Simulation summary

Calculations on a surface S atom (bonded to H and Ge, and to Zn of the adsorbate; 0.2 Å below the adsorbate-free surface's top heavy atom) beside the adsorbed product of the step S-H* + ZnEt2 → S-ZnEt* + C2H6 on Ge(100)(2×1) with 0.5 ML SH and 0.5 ML H paired on each dimer, with SH confined to one side of the row (surface coverage 0.78 nm⁻²) with HSE06 ΔSCF on r²SCAN+rVV10 geometries (remark: its lab check passed, but had no case like this; the product may have lower forms) yield a core-level S 2p3/2 binding energy (from the vacuum level of the adsorbate-free surface, calibrated to one measured line) of 167.67 eV.
With PBEsol ΔSCF on HSE06 geometries, we obtain for an added S atom (bonded to 1 Al at 2.24 Å and 2 Ga at 2.26 Å; 0.6 Å into the Al0.25Ga0.75N from the interface at the N face (000-1) of Al0.25Ga0.75N) at an N dangling bond (backed by two Ga and one Al) with S in place of the N (charge 0; 0.6 Å into the Al0.25Ga0.75N from the interface at the N face (000-1) of Al0.25Ga0.75N) in a stack of Al2O3 on (0001)-oriented Al0.25Ga0.75N (remark: atoms' shifts narrowly missed their lab check; one small model of the interface; the glass has partly ordered) a core-level S 2p3/2 binding energy (from the valence band maximum of Al0.25Ga0.75N, calibrated to one measured line) of 160.77 eV.
With r²SCAN ΔSCF on r²SCAN+rVV10 geometries, we obtain for an S atom (in C2H5S; bonded to C, and to 2 Y of the surface) of reacted EtSH (split into C2H5S (on Y) and H (on O)) on hydroxyl-terminated bixbyite Y2O3(111) with 3.1 bridging OH groups per square nanometer (surface coverage 0.52 nm⁻²) (remark: its lab check passed, but had no case like this; other products may be lower) a core-level S 2p3/2 binding energy (from the vacuum level of the adsorbate-free surface, calibrated to one measured line) of 165.30 eV.
Calculations on an S atom (bonded to O and Hf of the surface) of adsorbed atomic S on (-111)-oriented monoclinic HfO2 after surface hydroxylation (2.3 × 10¹⁴ terminal and 2.3 × 10¹⁴ bridging OH groups/cm²) (surface coverage 0.76 nm⁻²) with PBEsol ΔSCF on r²SCAN+rVV10 geometries (remark: its lab check passed, but had no case like this; a bond of the surface opens) yield a core-level S 2p3/2 binding energy (from the vacuum level of the adsorbate-free surface, calibrated to one measured line) of 167.56 eV.
Calculations on an added S atom (bonded to 1 H at 1.33 Å and 1 Si at 2.13 Å with an angle of 93°; 0.4 Å into the amorphous Si4O5N2 from the interface) at a Si dangling bond (backed by three Si, a model of the Pb1 centre) with added SH (charge 0; 0.4 Å into the Si from the interface) in a stack of Si4O5N2 on Si(001) with PBEsol ΔSCF on HSE06 geometries (remark: atoms' shifts narrowly missed their lab check; one small model of the interface) yield a core-level S 2p3/2 binding energy (from the valence band maximum of Si, calibrated to one measured line) of 161.92 eV.
With r²SCAN ΔSCF on r²SCAN+rVV10 geometries, we obtain for an S atom (in F3S, which has no bond to the surface; bonded to 3 F) of reacted SF6 (split into F3S (with no bond to the surface), 2 × F (on In) and F (on P)) on bare, unpassivated (110) InP (surface coverage 0.68 nm⁻²) (remark: its lab check passed, but had no case like this; other products may be lower; less sure, as electrons probably drifted into a level that the hole pulls down; a charge-transfer final state, so the main line may lie higher; functionals disagree widely) a core-level S 2p3/2 binding energy (from the vacuum level of the adsorbate-free surface, calibrated to one measured line) of 174.57 eV.
Calculations on an S atom (in F4S, which has no bond to the surface; bonded to 4 F) of reacted SF6 (split into F4S (with no bond to the surface) and 2 × F (on Ti)) on TiN(111), with a full layer of NH in the places of the next N (coverage 1.08 per nm²) with RPBE ΔSCF on r²SCAN+rVV10 geometries (remark: its lab check passed, but had no case like this; an idealized termination; other products may be lower; a charge-transfer final state, so the main line may lie higher) yield a core-level S 2p3/2 binding energy (from the Fermi level, calibrated to one measured line) of 168.19 eV.
With PBEsol ΔSCF on r²SCAN+rVV10 geometries, we obtain for an S atom (in CH3O3S, which has no bond to the surface; bonded to 3 O and C; accepting an H bond from N) of reacted MeSO3H (split into CH3O3S (with no bond to the surface) and H (on N)) on amorphous Si2N2O (NH2: 1.7 nm⁻², OH: 3.4 nm⁻², NH: 3.4 nm⁻²) (surface coverage 0.85 nm⁻²) (remark: its lab check passed, but had no case like this; one small patch, and a learned potential made the glass; the surface is metastable, as it has a lower form; other products may be lower) a core-level S 2p3/2 binding energy (from the vacuum level of the adsorbate-free surface, calibrated to one measured line) of 172.18 eV.
With r²SCAN ΔSCF on r²SCAN+rVV10 geometries, we obtain for an S atom (in ClOS; bonded to O and Cl, and to O of the surface) of reacted SOCl2 (split into ClOS (on O and Zr) and Cl (on Zr)) on bare monoclinic ZrO2(-111) (coverage 0.75 per nm²) (remark: its lab check passed, but had no case like this; other products may be lower; less sure, as electrons probably drifted into a level that the hole pulls down) a core-level S 2p3/2 binding energy (from the vacuum level of the adsorbate-free surface, calibrated to one measured line) of 172.44 eV.
Calculations on an S atom (bonded to 2 O, and to Ni of the surface) of intact adsorbed SO2 on clean (010)-oriented NiSi surface (Pnma convention, b shorter than a and c) (surface coverage 0.89 nm⁻²) with PBEsol ΔSCF on r²SCAN+rVV10 geometries (remark: its lab check passed, but had no case like this; the thin slab distorts; the surface is metastable, as it has a lower form) yield a core-level S 2p3/2 binding energy (from the Fermi level, calibrated to one measured line) of 164.71 eV.
With RPBE ΔSCF on r²SCAN+rVV10 geometries, we obtain for an S atom (bonded to 3 Co of the surface) of reacted COS (split into CO (on Co) and S (on Co)) on pristine cobalt (0001) substrate (surface coverage 1.19 nm⁻²) (remark: its lab check passed, but had no case like this; other products may be lower) a core-level S 2p3/2 binding energy (from the Fermi level, calibrated to one measured line) of 161.02 eV.